DFT results

We ran DFT (r2SCAN) on Hf5CuGe3 (P63/mcm) and found that its magnetic moment is 0.0 μ_B/atom.
When rhombohedral K$_{12}$Hg$_2$BiTe$_5$ (R$\bar{3}$m) is calculated with r2SCAN+rVV10, the ρ is 3.44 g cm⁻³, the formation energy with respect to competing phases is 10 meV/atom and the cohesive energy (E$_{coh}$) is 2.37 eV per atom.